compound; symmetry; case; method; remark; result; observed
LaGa3O6; No. 7; -; PBEsol; -; E_f -2.23 eV/atom; -
Ca4AsP11; P1; +2% biaxial strain in the (100) plane; r²SCAN; -; "maximum first-shell bond length around calcium 4.045 Å; εzz (z normal to the (100) plane) -1.170 %"; -
Ga2C; No. 194; -; TM; -; DOS near EF (about ±0.2 eV) 0.083 states/eV per atom; -
Co2Al2SiGe; No. 74; -; HSE06; -; "DOS near EF (about ±0.4 eV) 0.238 states/eV per atom; spin polarization near EF 10.69 %; maximum spin magnetic moment on a single atom 0.822 Bohr magnetons"; -
FeB-type hafnium monosilicide; No. 62; shear strain of +2.25% between the [010] and [100] directions; HSE06; -; "DOS near EF (about ±0.2 eV) 0.171 states/eV per atom; E_strained − E_unstrained 4.236 meV per atom; shear stress component 3.545 GPa"; -
HfZrSn2S8; No. 12; -; HSE06+D3(BJ); -; cell volume per atom 21.7 Å³/atom; -
CoAl4; No. 139; -; PBEsol+DMFT; -; "largest persistent d-electron local moment in the paramagnet 0.142 Bohr magnetons; maximum equal-time d-shell moment 1.296 Bohr magnetons; mass enhancement m*/m 1.181"; -
cadmium(II) oxide (CdO); No. 223; -; r²SCAN; -; calculated energy band gap 0.57 eV; CdO (Fm-3m): optical gap = 2.3 eV (undoped)
LuAlBr6; C2; -; HSE06+BSE; doubtful; "lowest direct exciton binding energy 0.925 eV; E_opt (first bright exciton) 4.035 eV; real part of the complex refractive index at 589 nm with excitonic effects 2.056"; -
CaZr2SeO8; Cmmm; -; HSE06; -; calculated energy band gap 2.97 eV; -
TaMoN2; No. 25; -; HSE06; -; incompressibility 378 GPa; -
In3Cr2NiO6; C2/m; -; PET-OMat-S (machine-learned potential); not the ground state; "Hill shear modulus 60.26 GPa; E_Hill 155.7 GPa; maximum zone-centre vibrational frequency of the computational cell 595.5 cm-1; excess enthalpy over a mechanical mixture of R-3m InCrO2 and R-3m InNiO2 -24.39 meV per atom; Poisson's ratio νH in the Hill approximation 0.291; polycrystalline longitudinal sound velocity 5.686 km/s"; -
V3S3SeTe2; Cm; -; r2SCAN+D3(BJ); -; magnetic moment per atom 0.33 Bohr magnetons per atom; -
CdNbIr2; P4/mmm; -; HSE06; -; "C13 156.9 GPa; C33 271.6 GPa; C44 85.96 GPa; Poisson's ratio νH in the Hill approximation 0.327; polycrystalline longitudinal sound velocity 4.308 km/s; polycrystalline shear wave velocity 2.187 km/s"; -
CaMg2CdO4; No. 65; -; r²SCAN; -; Ca–neighbour distance averaged over the 6 closest atoms 2.259 Å; -
In5AlP4As2; No. 156; (0001) biaxial strain, ε∥ = +2.4%, ε⊥ = 0; GFN1-xTB (tight binding); without LO-TO splitting; highest Γ-point phonon frequency 387 cm-1; -